Within DFT-PBEsol, a (100)-oriented surface of ordered PtGe0.5Si0.5 (Pmn21) (3.6 Å film) is found to have an E_vac − E_F of 4.89 eV.